Computed values

Crystal; Case; Method; Remark; Arrhenius Ea of the reaction from the adsorbed state at 250 °C [eV]; log10 of the prefactor of the reaction from the adsorbed state in s⁻¹ at 250 °C; log10[k(250 °C)/s⁻¹] for the adsorbed precursor state reacting; log10 kr (reverse reaction, kr in s⁻¹) at 250 °C; log10 of the probability of reaction per gas-surface collision at 250 °C
Cu2O(100) surface bearing 5.6 bridging OH groups per nm², representing the native oxide of copper; reaction O-H* + HfCp(NMe2)3 → O-Hf(C5H5)(NMe2)2* + HNMe2 (HfCp(NMe2)3 = (cyclopentadienyl)tris(dimethylamido)hafnium), 1.43 nm² surface unit cell, gas-phase pressure of 10 Pa; transition-state theory on r2SCAN+rVV10; this method missed its lab check on sticking probabilities; 0.10; 11.6; 10.6; 6.3; 0.0